formula & system & functional & ΔE vs. the undeformed cell [meV per atom] & average in-plane stress (tensile positive) [N/m] \\
\hline
V3GeSe8 & ultrathin sheet, strained +1.2% along both in-plane axes & PET-OMat-S (machine-learned potential) & 2.121 & 0.772 \\